First-principles data

Task: estimate the r²SCAN result for Fe7AlB6 [Pmma].
Answer: formation energy from the elements -0.27 eV atom⁻¹

Task: estimate the r²SCAN result for ZnCuSiP<sub>5</sub> [I-4].
Answer: formation energy from the elements -0.23 eV atom⁻¹

Task: estimate the r²SCAN result for ZnCu<sub>2</sub>SiTe<sub>2</sub>Se<sub>2</sub> [C2].
Answer: formation energy from the elements -0.34 eV atom⁻¹

Task: estimate the r²SCAN result for Ag<sub>2</sub>Cu<sub>4</sub>Nb<sub>3</sub> [I4/mmm].
Answer: formation energy from the elements 0.07 eV atom⁻¹

Q: What does r²SCAN give for Cu<sub>2</sub>BaO<sub>4</sub> [P2/m]?
A: The formation energy from the elements is -1.41 eV atom⁻¹.

Task: estimate the r2SCAN+U result for Mg4AlTi7O16 [P-1].
Answer: formation energy from the elements -3.15 eV atom⁻¹

Q: What does r2SCAN+rVV10 give for Al<sub>5</sub>Bi<sub>3</sub>O<sub>12</sub> [Ia-3d]?
A: The formation energy from the elements is -2.58 eV atom⁻¹.

Q: What does HSE give for Al<sub>2</sub>GaInN<sub>4</sub> [I-4]?
A: The formation energy from the elements is -0.83 eV atom⁻¹.

Q: What does r2SCAN+rVV10 give for TaAg<sub>2</sub>Cs<sub>4</sub>SbTe<sub>8</sub> [C2]?
A: The formation energy from the elements is -0.68 eV atom⁻¹.

Q: What does r²SCAN give for Zr2Sn2C [P-3m1]?
A: The formation energy from the elements is -0.48 eV atom⁻¹.

Q: What does r²SCAN give for Ta<sub>2</sub>Zn<sub>2</sub>LiF<sub>15</sub> [R-3c]?
A: The formation energy from the elements is -3.19 eV atom⁻¹.

Q: What does HSE give for LiRbO [P6<sub>3</sub>/mmc]?
A: The formation energy from the elements is -1.25 eV atom⁻¹.

Task: estimate the r²SCAN result for Nd6GeV5O24 [Imm2].
Answer: formation energy from the elements -3.09 eV atom⁻¹

Task: estimate the r²SCAN result for Zr<sub>26</sub>Lu<sub>6</sub>C<sub>31</sub> [Pm-3m].
Answer: formation energy from the elements -0.90 eV atom⁻¹

Task: estimate the r²SCAN result for CdBeSi<sub>2</sub>As<sub>4</sub> [I-4].
Answer: formation energy from the elements -0.21 eV atom⁻¹

Task: estimate the r²SCAN result for Lu7SnW11SbO48 [P1].
Answer: formation energy from the elements -2.67 eV atom⁻¹

Q: What does r²SCAN give for Ca16La7BeSb8O48 [P1]?
A: The formation energy from the elements is -2.79 eV atom⁻¹.

Q: What does r2SCAN+rVV10 give for Ir<sub>2</sub>Te<sub>3</sub>Se<sub>3</sub> [Pmn2<sub>1</sub>] (ISPIN = 1)?
A: The formation energy from the elements is -0.32 eV atom⁻¹.

Task: estimate the BEEF-vdW result for Ir<sub>2</sub>MgSi [Fm-3m].
Answer: formation energy from the elements -0.51 eV atom⁻¹

Task: estimate the r²SCAN result for carborundum [Pbca].
Answer: formation energy from the elements -0.21 eV atom⁻¹
Measurements on SiC (phase not stated) find a formation enthalpy of -65.3 kJ/mol (298 K).

Task: estimate the r²SCAN result for CuNdGe [P6<sub>3</sub>/mmc].
Answer: formation energy from the elements -0.74 eV atom⁻¹

Q: What does r2SCAN+rVV10 give for BaCO<sub>3</sub>·H<sub>2</sub>O [Ama2]?
A: The formation energy from the elements is -1.90 eV atom⁻¹.

Task: estimate the r²SCAN result for NiAs-type IrTe.
Answer: formation energy from the elements 0.07 eV atom⁻¹

Task: estimate the r²SCAN result for L21 VRu<sub>2</sub>Ge.
Answer: formation energy from the elements -0.42 eV atom⁻¹